Within GGA-PBEsol, the (100) surface of Zr3CP (space group Cmcm) (5.2 Å film) is found to have a density of electronic states g(E) within roughly 0.2 eV on either side of the Fermi level of 0.797 states/eV per atom.